Q: What does HSE give for the (010) surface of MgLu2TiO6 (P21/c) (5.5 Å film)?
A: The computed band gap is 4.66 eV.